Computed values

| Compound | Symmetry | System | Functional | Remark | Result |
|---|---|---|---|---|---|
| InP | F-43m | intrinsic stacking fault on (111), under 2% compressive biaxial strain in the plane, repeated every 48 Å | TASK on r²SCAN geometries | not checked against measurements; a shift away from the gap comes only from the repetition | calculated band gap narrowing -0.004 eV; valence band edge relative to the perfect crystal's 0.006 eV; conduction band edge relative to the perfect crystal's 0.011 eV |
| SiC | P63mc | inversion domain boundary of the type IDB* on (11-20), repeated every 29 Å | HSE06 on r²SCAN geometries | not checked against measurements; a shift away from the gap comes only from the repetition | calculated band gap narrowing -0.020 eV; valence band edge relative to the perfect crystal's 0.016 eV; conduction band edge relative to the perfect crystal's 0.036 eV |
| carbon | Fd-3m | intrinsic stacking fault on (111), spacing between periodic images d = 47 Å | HSE06 on r²SCAN geometries | a shift away from the gap comes only from the repetition | calculated band gap narrowing 0.011 eV; valence band edge relative to the perfect crystal's 0.046 eV; conduction band edge relative to the perfect crystal's 0.035 eV |
| beryllium oxide | P63mc | extrinsic stacking fault on (0001), spacing between periodic images d = 50 Å | TASK on r²SCAN geometries | not checked against measurements | calculated band gap narrowing 0.393 eV; valence band edge relative to the perfect crystal's 0.072 eV; conduction band edge relative to the perfect crystal's -0.321 eV |
| aluminum antimonide | F-43m | antiphase boundary on (110), one fault every 32 Å, translated parallel to the plane from the ideal position, stretched 3% perpendicular to it at constant stress, mechanical work included | DFT (r2SCAN) | not checked against measurements | calculated band gap narrowing 0.290 eV; valence band edge relative to the perfect crystal's 0.139 eV; conduction band edge relative to the perfect crystal's -0.151 eV |
| zinc selenide | F-43m | antiphase boundary on (110), laterally shifted from the ideal geometry, under 2% biaxial tension in the fault plane, 30 Å between periodic faults | TASK on r²SCAN geometries | not checked against measurements | calculated band gap narrowing 1.417 eV; valence band edge relative to the perfect crystal's 0.804 eV; conduction band edge relative to the perfect crystal's -0.613 eV |
| boron nitride | F-43m | coherent twin boundary on (111), rotational twin, 3% out-of-plane tensile strain, constant-stress energetics (work against the stress included), periodic array with 34 Å spacing | HSE06 on r²SCAN geometries | not checked against measurements; a shift away from the gap comes only from the repetition | calculated band gap narrowing -0.051 eV; valence band edge relative to the perfect crystal's 0.013 eV; conduction band edge relative to the perfect crystal's 0.065 eV |
| ZnTe | F-43m | intrinsic stacking fault on (111), under 3% compressive strain along the plane's normal, counting the work against that constant stress, repeated every 48 Å | HSE06 on r²SCAN geometries | not checked against measurements; a shift away from the gap comes only from the repetition | calculated band gap narrowing 0.000 eV; valence band edge relative to the perfect crystal's -0.010 eV; conduction band edge relative to the perfect crystal's -0.010 eV |
| cadmium selenide | P63mc | I3 (T2) stacking fault on (0001), spacing between periodic images d = 57 Å | HSE06 on r²SCAN geometries | - | calculated band gap narrowing 0.013 eV; valence band edge relative to the perfect crystal's 0.003 eV; conduction band edge relative to the perfect crystal's -0.010 eV; calculated band gap without the fault 1.547 eV |
| CdTe | F-43m | coherent twin boundary on (111), a rotation twin, under 3% tensile strain along the plane's normal, counting the work against that constant stress, repeated every 35 Å | TASK on r²SCAN geometries | not checked against measurements; a shift away from the gap comes only from the repetition | calculated band gap narrowing -0.003 eV; valence band edge relative to the perfect crystal's 0.002 eV; conduction band edge relative to the perfect crystal's 0.005 eV |
| aluminum arsenide | F-43m | coherent twin boundary on (111), rotational twin, under 2% in-plane biaxial compression, one boundary per 36 Å | TASK on r²SCAN geometries | not checked against measurements; a shift away from the gap comes only from the repetition | calculated band gap narrowing -0.049 eV; valence band edge relative to the perfect crystal's 0.009 eV; conduction band edge relative to the perfect crystal's 0.058 eV |
| aluminum nitride | P63mc | prismatic stacking fault on (11-20), translation 1/2[1-101], fault repeat distance of 30 Å | HSE06 on r²SCAN geometries | not checked against measurements; a shift away from the gap comes only from the repetition | calculated band gap narrowing 0.207 eV; valence band edge relative to the perfect crystal's -0.002 eV; conduction band edge relative to the perfect crystal's -0.209 eV |
| gallium arsenide | F-43m | coherent twin boundary on (111), rotational twin, 3% out-of-plane tensile strain, constant-stress energetics (work against the stress included), periodic array with 34 Å spacing | HSE06 on r²SCAN geometries | not checked against measurements; a shift away from the gap comes only from the repetition | calculated band gap narrowing 0.004 eV; valence band edge relative to the perfect crystal's 0.011 eV; conduction band edge relative to the perfect crystal's 0.006 eV |
| CdS | P63mc | I1 stacking fault on (0001), under 2% compressive biaxial strain in the plane, repeated every 52 Å | HSE06 on r²SCAN geometries | not checked against measurements | calculated band gap narrowing 0.006 eV; valence band edge relative to the perfect crystal's 0.001 eV; conduction band edge relative to the perfect crystal's -0.005 eV; calculated band gap without the fault 2.153 eV |
| germanium | Fd-3m | intrinsic stacking fault on (111), biaxially compressed by 2% in the plane, recurring with a period of 46 Å | TASK on r²SCAN geometries | not checked against measurements; a shift away from the gap comes only from the repetition | calculated band gap narrowing -0.003 eV; valence band edge relative to the perfect crystal's 0.038 eV; conduction band edge relative to the perfect crystal's 0.041 eV |
| zinc sulfide | F-43m | antiphase boundary on (110), after a lateral shift from the ideal structure, 2% in-plane biaxial compressive strain, fault spacing 31 Å | TASK on r²SCAN geometries | not checked against measurements | calculated band gap narrowing 2.471 eV; valence band edge relative to the perfect crystal's 1.098 eV; conduction band edge relative to the perfect crystal's -1.373 eV |
| InAs | F-43m | twin lamella three spacings thick on (111), both faces together, repeated every 53 Å | TASK on r²SCAN geometries | not checked against measurements; a shift away from the gap comes only from the repetition | calculated band gap narrowing -0.006 eV; valence band edge relative to the perfect crystal's 0.006 eV; conduction band edge relative to the perfect crystal's 0.012 eV |
| aluminum phosphide | F-43m | extrinsic stacking fault on (111), spacing between periodic images d = 51 Å | HSE06 on r²SCAN geometries | a shift away from the gap comes only from the repetition | calculated band gap narrowing -0.012 eV; valence band edge relative to the perfect crystal's 0.023 eV; conduction band edge relative to the perfect crystal's 0.036 eV |
| GaP | F-43m | antiphase boundary on (110), after sliding sideways from the ideal structure, under 3% compressive strain along the plane's normal, counting the work against that constant stress, repeated every 28 Å | TASK on r²SCAN geometries | not checked against measurements | calculated band gap narrowing 0.498 eV; valence band edge relative to the perfect crystal's 0.421 eV; conduction band edge relative to the perfect crystal's -0.077 eV |
| zinc oxide | P63mc | inversion domain boundary of the type IDB* on (10-10), 3% compressive strain normal to the plane, including the work done against the constant normal stress, periodic repeat of 30 Å | DFT (r2SCAN) | not checked against measurements; a shift away from the gap comes only from the repetition | calculated band gap narrowing -0.010 eV; valence band edge relative to the perfect crystal's 0.003 eV; conduction band edge relative to the perfect crystal's 0.013 eV |
| lead selenide | Fm-3m | coherent twin boundary through the anions on (111), spacing between periodic images d = 28 Å | HSE06 on r²SCAN geometries | not checked against measurements | calculated band gap narrowing 0.082 eV; valence band edge relative to the perfect crystal's 0.039 eV; conduction band edge relative to the perfect crystal's -0.043 eV; calculated band gap without the fault 0.786 eV |
| Si | Fd-3m | inclusion of four hexagonally stacked layers on (111), both faces together, repeated every 50 Å | TASK on r²SCAN geometries | not checked against measurements; a shift away from the gap comes only from the repetition | calculated band gap narrowing 0.088 eV; valence band edge relative to the perfect crystal's 0.135 eV; conduction band edge relative to the perfect crystal's 0.047 eV |
| indium nitride | P63mc | I2 stacking fault on (0001), spacing between periodic images d = 52 Å | TASK on r²SCAN geometries | not checked against measurements | calculated band gap narrowing 0.086 eV; valence band edge relative to the perfect crystal's 0.051 eV; conduction band edge relative to the perfect crystal's -0.035 eV |
| gallium nitride | P63mc | I2 stacking fault on (0001), stretched by 3% perpendicular to the plane, with the work term for that constant stress included, periodic images 48 Å apart | HSE06 on r²SCAN geometries | not checked against measurements | calculated band gap narrowing 0.047 eV; valence band edge relative to the perfect crystal's 0.022 eV; conduction band edge relative to the perfect crystal's -0.025 eV; calculated band gap without the fault 2.864 eV |
| indium antimonide | F-43m | coherent twin boundary on (111), rotational twin, under 2% in-plane biaxial compression, one boundary per 34 Å | DFT (r2SCAN) | not checked against measurements; a shift away from the gap comes only from the repetition | calculated band gap narrowing -0.003 eV; valence band edge relative to the perfect crystal's 0.007 eV; conduction band edge relative to the perfect crystal's 0.010 eV |
| BeTe | F-43m | inclusion of four hexagonally stacked layers on (111), both faces together, repeated every 52 Å | TASK on r²SCAN geometries | not checked against measurements; a shift away from the gap comes only from the repetition | calculated band gap narrowing -0.005 eV; valence band edge relative to the perfect crystal's 0.036 eV; conduction band edge relative to the perfect crystal's 0.041 eV |
| gallium antimonide | F-43m | intrinsic stacking fault on (111), spacing between periodic images d = 50 Å | HSE06 on r²SCAN geometries | a shift away from the gap comes only from the repetition | calculated band gap narrowing 0.005 eV; valence band edge relative to the perfect crystal's 0.016 eV; conduction band edge relative to the perfect crystal's 0.011 eV |